Zn6O5F2 (I-4m2)
functional: DD-RSH-CAM with spin-orbit coupling
calculated VBM–CBM gap: 4.5 eV

Mg11Hg4SnTe16 (P-4m2)
functional: HSEsol
calculated VBM–CBM gap: 0.5 eV

SnGeO4 (Pbcn)
functional: r²SCAN
calculated VBM–CBM gap: 2.4 eV

Zn15GeTe16 (I-43m)
functional: DD-RSH-CAM with spin-orbit coupling
calculated VBM–CBM gap: 1.8 eV

Ca3AlN3 (P21/c)
functional: HSE
calculated VBM–CBM gap: 3.7 eV

grandidierite (MgAl3SiO6(BO3))
functional: HSE
calculated VBM–CBM gap: 6.8 eV

Bi8Ga14TiRuO36 (P2)
functional: r2SCANh
calculated VBM–CBM gap: 1.8 eV

K2ZnZrSe3S (Pm)
functional: DD-r2SCANH with spin-orbit coupling
calculated VBM–CBM gap: 1.7 eV

SrY3Si8CN13 (P3)
functional: r2SCAN0
calculated VBM–CBM gap: 5.2 eV

MgAlO(BO3) (Pmc21)
functional: HSE
calculated VBM–CBM gap: 5.7 eV